With DFT-r2SCAN, we obtain for a Zn atom (bonded to 3 O and 1 H; to 4 O without the defect; 1.72 Å from the defect) at an O vacancy with one H 2.0 Å away (charge -1; as H on metal; the missing O was bonded to 1 In and 2 Ga; the metals nearest to the vacant site are In at 1.5 Å, Ga at 2.0 Å, Ga at 2.6 Å, Zn at 3.3 Å and Ga at 3.4 Å) in amorphous multicomponent oxide with In, Ga and Zn cations in a mole ratio of 2:3:1 (remark: such values missed their lab check; a learned potential made the glass; it may ionize in a larger cell; metals trap two of the electrons, and in HSE06 such forms are almost never as stable as charge +1) a quadrupole coupling C_Q of ⁶⁷Zn of 19.2 MHz and a field-gradient asymmetry η of 0.72. Calculations on a Zn atom (bonded to 4 O; 3.70 Å from the defect) at an O vacancy holding one H (charge -1; as H on metal; the missing O was bonded to 1 Ga and 2 Zn; nearest metals Zn at 1.5 Å, Ga at 1.6 Å, Zn at 1.9 Å, Ga at 3.2 Å and Zn at 3.2 Å) in amorphous GaZnO_x (Ga/Zn = 1/2) with LAK on r2SCAN geometries (remark: such values missed their lab check; a learned potential made the glass; metals trap two of the electrons, and in HSE06 such forms are almost never as stable as charge +1) yield a quadrupole coupling C_Q of ⁶⁷Zn of 19.5 MHz. With LAK on r2SCAN geometries, we obtain for a Zn atom (bonded to 3 O; to 4 O without the defect; 1.82 Å from the defect) at an O vacancy holding one H (charge -1; as H on metal; the missing O was bonded to 2 In and 1 Zn; nearest metals In at 1.7 Å, Zn at 1.8 Å, In at 2.6 Å, Zn at 2.8 Å and In at 3.0 Å) in amorphous InZnO_x (In/Zn = 1/5) (remark: such values missed their lab check; a learned potential made the glass; it may ionize in a larger cell; metals trap two of the electrons, and in HSE06 such forms are almost never as stable as charge +1) a quadrupole coupling C_Q of ⁶⁷Zn of -12.9 MHz. With LAK on r2SCAN geometries, we obtain for a Zn atom (bonded to 5 O; to 4 O without the defect; 3.45 Å from the defect) at an O vacancy holding one H (charge -1; as H on metal; the missing O was bonded to 2 In and 2 Zn; nearest metals In at 1.9 Å, Zn at 2.1 Å, Zn at 2.1 Å, In at 2.2 Å and Zn at 3.5 Å) in amorphous In-Zn oxide (In:Zn = 1:2) (remark: such values missed their lab check; a learned potential made the glass; it may ionize in a larger cell; metals trap two of the electrons, and in HSE06 such forms are almost never as stable as charge +1) a quadrupole coupling C_Q of ⁶⁷Zn of -18.1 MHz. With HSE06 on r2SCAN geometries, we obtain for a Zn atom (bonded to 4 O at 1.96 to 2.09 Å) in amorphous multicomponent oxide with In, Ga and Zn cations in a mole ratio of 1:3:6 (pristine, quenched model 6) (remark: such values missed their lab check; a learned potential made the glass) a quadrupole coupling C_Q of ⁶⁷Zn of 47.3 MHz. With HSE06 on r2SCAN geometries, we obtain for a Zn atom (bonded to 4 O at 1.91 to 2.06 Å) in amorphous multicomponent oxide with In, Ga and Zn cations in a mole ratio of 4:1:1 (pristine, quenched model 6) (remark: such values missed their lab check; a learned potential made the glass) a quadrupole coupling C_Q of ⁶⁷Zn of -19.7 MHz. Calculations on a Zn atom (bonded to 4 O; 2.75 Å from the defect) at an O vacancy holding one H (charge +1; as H on metal; the missing O was bonded to 1 In and 2 Ga; nearest metals Ga at 1.8 Å, In at 2.3 Å, Zn at 2.8 Å, Zn at 2.8 Å and Zn at 3.1 Å) in amorphous multicomponent oxide with In, Ga and Zn cations in a mole ratio of 1:2:1 with HSE06 on r2SCAN geometries (remark: such values missed their lab check; a learned potential made the glass) yield a quadrupole coupling C_Q of ⁶⁷Zn of 13.1 MHz. With HSE06 on r2SCAN geometries, we obtain for a Zn atom (neighbours O at 1.92, 2.12, 2.23 and 2.32 Å; H at 1.66 Å; nearest metal Ga at 2.90 Å; 1.66 Å from the defect) at interstitial H (charge -1; as H on metal; nearest metals Zn at 1.7 Å, Ga at 1.7 Å, Ga at 3.2 Å, Ga at 3.3 Å and Ga at 3.4 Å) in amorphous Ga-Zn oxide (Ga:Zn = 2:1) (remark: such values missed their lab check; a learned potential made the glass; usually not the lowest form at this charge; includes a lasting rearrangement of the glass) a quadrupole coupling C_Q of ⁶⁷Zn of -23.2 MHz and a field-gradient asymmetry η of 0.70. Calculations on a Zn atom (bonded to 4 O; 2.25 Å from the defect) at an O vacancy (charge +2; the missing O was bonded to 4 Zn; nearest metals Zn at 2.2 Å, Zn at 2.4 Å, Zn at 2.5 Å, Zn at 2.8 Å and Zn at 3.5 Å) in amorphous InZnO_x (In/Zn = 1/3) with DFT-r2SCAN (remark: such values missed their lab check; a learned potential made the glass) yield a quadrupole coupling C_Q of ⁶⁷Zn of 25.5 MHz and a field-gradient asymmetry η of 0.41. Calculations on a Zn atom (bonded to 4 O; 2.53 Å from the defect) at an O vacancy (charge +2; the missing O was bonded to 4 Zn; nearest metals Zn at 2.1 Å, Zn at 2.4 Å, Zn at 2.5 Å, Zn at 2.5 Å and Zn at 3.0 Å) in amorphous GaZnO_x (Ga/Zn = 1/5) with LAK on r2SCAN geometries (remark: such values missed their lab check; a learned potential made the glass) yield a quadrupole coupling C_Q of ⁶⁷Zn of -29.9 MHz. Calculations on a Zn atom (with a share of the trapped electrons; neighbours O at 1.92, 2.05 and 2.29 Å; nearest metal Ga at 2.33 Å; 4.18 Å from the defect) at interstitial H (charge -1; as a hydroxyl; nearest metals Zn at 2.4 Å, Zn at 2.4 Å, Zn at 2.5 Å, Zn at 2.6 Å and Ga at 2.7 Å) in amorphous GaZnO_x (Ga/Zn = 1/1) with HSE06 on r2SCAN geometries (remark: such values missed their lab check; a learned potential made the glass; metals trap two of the electrons; includes a lasting rearrangement of the glass) yield a quadrupole coupling C_Q of ⁶⁷Zn of -30.9 MHz and a field-gradient asymmetry η of 0.76. Calculations on a Zn atom (neighbours O at 1.92, 1.94, 1.96 and 2.10 Å; nearest metal Zn at 3.05 Å; 1.87 Å from the defect) at an O vacancy (charge +2; the missing O was bonded to 1 In, 1 Ga and 2 Zn; nearest metals Zn at 1.9 Å, Zn at 2.2 Å, Ga at 2.4 Å, In at 2.6 Å and Zn at 3.1 Å) in amorphous multicomponent oxide with In, Ga and Zn cations in a mole ratio of 5:1:6 with LAK on r2SCAN geometries (remark: such values missed their lab check; a learned potential made the glass; the sign means little, as η is near 1) yield a quadrupole coupling C_Q of ⁶⁷Zn of 17.2 MHz and a field-gradient asymmetry η of 0.99. Calculations on a Zn atom (bonded to 4 O at 1.90 to 2.04 Å) in amorphous multicomponent oxide with In, Ga and Zn cations in a mole ratio of 2:1:2 (pristine, quenched model 5) with HSE06 on r2SCAN geometries (remark: such values missed their lab check; a learned potential made the glass) yield a quadrupole coupling C_Q of ⁶⁷Zn of 30.4 MHz. Calculations on a Zn atom (bonded to 4 O; 3.58 Å from the defect) at an O vacancy holding one H (charge +1; as H on metal; the missing O was bonded to 1 In and 2 Zn; nearest metals Zn at 1.9 Å, In at 1.9 Å, Zn at 2.4 Å, In at 3.4 Å and In at 3.5 Å) in amorphous In-Zn oxide (In:Zn = 2:1) with LAK on r2SCAN geometries (remark: such values missed their lab check; a learned potential made the glass) yield a quadrupole coupling C_Q of ⁶⁷Zn of -15.8 MHz. Calculations on a Zn atom (bonded to 4 O at 1.92 to 2.02 Å) in amorphous multicomponent oxide with In, Ga and Zn cations in a mole ratio of 2:1:3 (pristine, quenched model 3) with DFT-r2SCAN (remark: such values missed their lab check; a learned potential made the glass) yield a quadrupole coupling C_Q of ⁶⁷Zn of 17.4 MHz and a field-gradient asymmetry η of 0.45. With HSE06 on r2SCAN geometries, we obtain for a Zn atom (bonded to 3 O and 1 H; to 4 O without the defect; 1.81 Å from the defect) at an O vacancy holding one H (charge +1; as H on metal; the missing O was bonded to 1 Ga and 2 Zn; nearest metals Ga at 1.8 Å, Zn at 2.1 Å, Zn at 2.8 Å, Zn at 3.2 Å and Zn at 3.3 Å) in amorphous multicomponent oxide with In, Ga and Zn cations in a mole ratio of 1:1:4 (remark: such values missed their lab check; a learned potential made the glass) a quadrupole coupling C_Q of ⁶⁷Zn of 18.8 MHz.